Simulation summary

| compound | space group | system | functional | remark | result |
|---|---|---|---|---|---|
| amorphous InGaZnO4 of low density (4.75 g/cm³) | - | Zn atom (bonded to 4 O; 3.91 Å from the defect) at an O vacancy holding one H (charge -1; as H on metal; the missing O was bonded to 1 In, 1 Ga and 1 Zn; nearest metals Zn at 1.6 Å, Ga at 2.0 Å, In at 2.5 Å, Ga at 3.2 Å and Zn at 3.7 Å) | LAK on r2SCAN geometries | such values missed their lab check; a learned potential made the glass; metals trap two of the electrons, and in HSE06 such forms are almost never as stable as charge +1 | ⁶⁷Zn quadrupole coupling C_Q (eQV_zz/h) 21.4 MHz |
| the gas-phase dissociative electron attachment e⁻ + SnMe(OH)3 → SnMe(OH)2⁻ + OH | - | - | r2SCAN-D4//ωB97X-D3(BJ) | not checked against measurements | 0 K thermochemical limit for the reaction 1.58 eV |
| gaseous SiH(NMe2)3 | - | name: tris(dimethylamino)silane (3DMAS) | ωB97X-D3(BJ) | - | vibrational zero-point energy 7.060 eV |
| HfO<sub>2</sub> in the polar orthorhombic Pca2_1 phase | - | (111)-oriented layer strained biaxially by -2%, whole-crystal polarization flip by way of the tetragonal polymorph | r2SCAN+rVV10 | not checked against measurements | barrier height for polarization switching 70.5 meV per formula unit; switched charge density along c divided by two (P<sub>s</sub>) 57.9 μC/cm2; out-of-plane spontaneous polarisation 34.6 μC/cm2 |
| germanium (100)-(2×1) surface with one OH group and one hydrogen atom per dimer and the groups lined up on one side of the row | - | band of the antisymmetric C-H stretch of CH3 bonded to N (the higher in wavenumber of 2 such; 3 modes per cell) at the reacting site after the step O-H* + Hf(NMe2)4 → O-Hf(NMe2)3* + HNMe2, A<sub>cell</sub> = 1.3 nm² | PBEsol | the product may have lower forms | intensity-weighted mean harmonic frequency 3012 cm^-1 |
| Ga dangling bond back-bonded to three N atoms near the interface of SiO<sub>2</sub> on the polar faces of Al<sub>0.25</sub>Ga<sub>0.75</sub>N | - | 0.6 Å into the Al0.25Ga0.75N from interface 1, the metal face, (0001), of Al0.25Ga0.75N against SiO2, total charge 0, reaction: Ga• + HCl → Ga-Cl + H | r2SCAN | one path at one site in one model; the released atom ends up bonded, not free; an end point may not be fully relaxed; may include a change elsewhere in the stack; more than one step, with one saddle converged; the path dips below its start; only H's modes are counted; not checked against measurements | vibrational zero-point term in the forward activation barrier for ¹H -0.137 eV; zero-point correction to the forward migration or reaction barrier for ²H -0.097 eV; ΔZPE‡_rev (H) -0.198 eV; change in reverse barrier height due to zero-point energy, D case -0.140 eV; zero-point energy correction to the reaction energy, with hydrogen 0.061 eV; zero-point vibrational energy (ZPVE) correction to the energy of reaction, deuterium case 0.043 eV |
| reaction cyclo[CH(SiCl)CHCHCHCH]* → (Cp)* + SiCl* on Ni/Si-terminated NiSi(010) (axes b < a < c) | - | - | r2SCAN+rVV10//rev-vdW-DF2 | not checked against measurements | reaction energy with each species adsorbed separately -0.31 eV |
| gaseous GeH2(OMe)2⁺ | - | doublet, cation of: dimethoxygermane | ωB97X-D3(BJ) | - | charge on the Ge atom from Hirshfeld population analysis (HPA) 0.62 e; Hirshfeld charge q per single-atom H ligand on the central Ge 0.02 e; Hirshfeld charge of the least positive methoxo (OCH₃) ligand -0.05 e; max q<sub>Hirshfeld</sub>(OMe ligand) 0.40 e; unpaired spin population on germanium from Hirshfeld analysis 0.02; spin population (Hirshfeld) of each terminal hydrogen attached to the central germanium 0.02 |
| La-Pd-Ga compound LaPd<sub>2</sub>Ga<sub>2</sub> | P4/nmm, no. 129 | at the r2SCAN equilibrium geometry | PBEsol | a lower, magnetic state may exist | ρ₀λ product along a (constant mean free path approximation) 9.90 ×10⁻¹⁶ Ω m²; ρ₀λ product along c (constant mean free path approximation) 31.4 ×10⁻¹⁶ Ω m²; resistivity scaling figure of merit ρλ (constant-λ approximation, from orientation-averaged σ) 12.8 ×10⁻¹⁶ Ω m² |
| gas-phase dissociative electron attachment e⁻ + BMe(NH2)2 → BMe(NH2)⁻ + NH2 | - | - | PBE0-D3(BJ)//ωB97X-D3(BJ) | not checked against measurements | 0 K thermochemical limit for the reaction 5.44 eV |
| bare Co(0001) | - | Mo atom (in Cl4Mo; bonded to 4 Cl, and to 5 Co of the surface) of reacted MoCl5 (split into Cl4Mo (on Co) and Cl (on Co)), coverage 1.19 per nm² | PBEsol ΔSCF on r2SCAN+rVV10 geometries | not checked against measurements; other products may be lower; about the mean of a spin-split line; less sure for a transition metal in a compound | Mo 3d5/2 binding energy plus the adsorbate-free surface's work function minus the 3d5/2 binding energy of Mo bonded to 6 C in gaseous molybdenum hexacarbonyl -1.59 eV |
| the product complex of the gas-phase reaction Al(CH3CH(CH3)O)(CH3)2 + SiH(NH2)3 → AlH(CH3CH(CH3)O)(CH3) + Si(CH3)(NH2)3 | - | singlet; second reactant: a molecular model of a hydride on nitride; surface modeled: silicon nitride | r2SCAN-D4//ωB97X-D3(BJ) | not checked against measurements | ΔH_298 with respect to the isolated reactants -126.3 kJ/mol |
| bare (100)-oriented silicon surface with asymmetric dimers in a primitive (2×2) pattern | - | C atom (bonded to 3 H and C; one of 3 alike) of intact adsorbed tBuNH2, areal coverage of 0.85 per square nanometer | r2SCAN ΔSCF on r2SCAN+rVV10 geometries | not checked against measurements | core-level C 1s binding-energy shift (relative to C bonded to 3 H and C in gaseous tBuNH2) -0.08 eV; initial-state part of the C 1s shift (relative to C bonded to 3 H and C in gaseous tBuNH2) 1.57 eV; final-state (screening) part of the C 1s shift (relative to C bonded to 3 H and C in gaseous tBuNH2) -1.65 eV |
| Co adatom on Ta(110) | - | unreacted adsorbed state | RPBE | the same calculation in r2SCAN+rVV10 missed its lab check | E<sub>b</sub> = E<sub>slab</sub> + E<sub>atom</sub> − E<sub>slab</sub>+atom 4.37 eV |
| amorphous ternary oxide containing gallium and zinc in a mole ratio of 1 to 1 | - | Ga atom (bonded to 4 O; 3.49 Å from the defect) at interstitial H (charge -1; as H on metal; nearest metals Zn at 1.6 Å, Zn at 1.9 Å, Ga at 2.2 Å, Ga at 3.0 Å and Ga at 3.1 Å) | LAK on r2SCAN geometries | such values missed their lab check; a learned potential made the glass; usually not the lowest form at this charge | C_Q(⁷¹Ga) -10.2 MHz |
| Pb<sub>2</sub>ZrTiO<sub>6</sub> (lead zirconium titanium oxide) | R3m, no. 160 | indium-on-lead substitution, at the 3a Wyckoff position, CN = 9 (O), d<sub>avg</sub> = 2.77 Å, Δμ<sub>i</sub> = 0 for all exchanged species, referenced to the pure elements | HSE06 | not checked against measurements | midgap formation energy 0.66 eV; most stable charge state with the Fermi level at midgap 1 e; E<sub>form</sub> at the VBM (q = +1) -1.31 eV; E<sub>form</sub> at the VBM (q = -1) 3.00 eV |
| native oxide of Co metal (wurtzite CoO(0001) model, 5.7 bridging OH groups per nm²) | - | reaction MoCl5 → MoCl4* + Cl*, slab cell with a surface area of 1.40 nm² | rev-vdW-DF2//r2SCAN+rVV10 | r2SCAN+rVV10 missed its lab check on barriers; a higher saddle may lie on the way; a lower path may exist; includes a rearrangement of the surface; other bonds change too; this method nearly closes the oxide's gap | activation barrier from the adsorbed state 0.34 eV |
| SbF + Cl⁻ channel of DEA to gaseous SbFCl | - | - | r2SCAN-D4//ωB97X-D3(BJ) | not checked against measurements | 0 K thermochemical limit for the reaction -0.18 eV |
| one Ti atom on a free-standing pristine WSe<sub>2</sub> monolayer with the trigonal prismatic 1H structure | - | - | rev-vdW-DF2 on r2SCAN+rVV10 geometries | not checked against measurements; the highest hop lies on one face, not in the crossing; assumes that the spin changes freely; a lower state that displaces an atom of the sheet isn't counted | cross-layer diffusion barrier from the global-minimum site 0.73 eV |
| metathesis reaction MoO<sub>2</sub>Br<sub>2</sub> + SiH<sub>2</sub>Cl<sub>2</sub> → MoH(O)<sub>2</sub>Br + SiHBrCl<sub>2</sub> in the gas phase | - | - | ωB97M-V//ωB97X-D3(BJ) | - | κ<sub>Eck</sub> at 100 °C for the highest-lying TS 1; κ<sub>Eck</sub> at 200 °C for the highest-lying TS 1; κ<sub>Eck</sub> at 300 °C for the highest-lying TS 1; κ<sub>Eck</sub> at 400 °C for the highest-lying TS 1 |
| the aqueous cleavage of the Hf-O bond of Hf(OH)3-OSi(OH)3 (a cluster model of a silicate of Hf) by F⁻ | - | 3 further explicit waters, etchant at 1 mol/L, a path on which the metal first binds the new group | ωB97M-V/SMD//B3LYP-D4 | this method missed its lab check; includes the metal's uptake of water; the metal may hold too few waters; forms with a further bridge, which can be much lower, were left out | G(product complex) − G(separated reactants) at 25 °C -49.3 kJ/mol |
| aqueous conversion of [TaF(OH)4(H2O)] (octahedral, singlet) to [TaOF(OH)2(H2O)2] (octahedral, singlet) | - | reaction balanced with liquid water | ωB97M-V/SMD//B3LYP-D4 with 12 explicit outer waters and a learned potential's vibrations | not checked against measurements; unsure by about 10 kJ/mol | standard Gibbs energy difference (products − reactants) at 25 °C 1.0 kJ/mol |
| bare rutile TiO2(110) | - | ordered monolayer of the thiol C18H38S (R-SH → RS* + H*, R = octadecyl, H* on a surface anion), grafting density 5.23 molecules/nm², 2 per simulation cell | rev-vdW-DF2 | not checked against measurements; sensitive to the slab's thickness; not every molecule is bonded to the surface; protons moved, so the layer isn't quite the equation's product | energy of reaction per attached molecule starting from the unfunctionalised substrate and the gas (negative if downhill) -2.08 eV; ΔE<sub>rxn</sub> per unit area (vs uncoated surface + gas, negative if exothermic) -10.9 eV/nm² |
| C<sub>2</sub>H<sub>5</sub>(ads) → CH<sub>3</sub>CH(ads) + H(ads) on Al-terminated θ-phase CuAl<sub>2</sub>(001) | - | - | harmonic transition-state theory on r2SCAN+rVV10//rev-vdW-DF2 | the same calculation in rev-vdW-DF2 missed its lab check on barriers | 200 °C forward rate constant, log10(k/s⁻¹) -0.8; 300 °C forward rate constant, log10(k/s⁻¹) 1.5; 400 °C forward rate constant, log10(k/s⁻¹) 3.2; lg(k<sub>rev</sub>/s⁻¹) at 300 °C, site-normalised, unit coverages 0.8 |